1. VS2, two-dimensional crystal: PBE+D3(BJ) magnetic moment 0.31 Bohr magnetons per atom
2. L12 Ni3Pt: SCAN magnetic moment 0.74 Bohr magnetons per atom [experiment: saturation moment per atom = 0.415 μB (Cu3Au type, 0 K, ordered state)]
3. trigonal GdScO3 (P3m1), 1 + 1 superlattice: DFT-r2SCAN magnetic moment 1.40 Bohr magnetons per atom
4. trigonal MoVS2TeSe (P3m1), 2 + 2 superlattice: PBE+D3(BJ) magnetic moment 0.13 Bohr magnetons per atom